Simulation summary

1. tetragonal FeMgP₂Ru (space group #119): r²SCAN (remark: metallic, and in good metals electrons carry most of the heat) bulk over shear modulus 2.07, longitudinal sound speed 6.41 km/s, transverse sound speed 3.47 km/s, mean sound speed 3.88 km/s, Debye temperature 480 K, minimum lattice thermal conductivity 1.3 W/(m K)
2. C10H12Br4O (space group P21): r2SCAN+rVV10 mean electron effective mass 2.50 m_e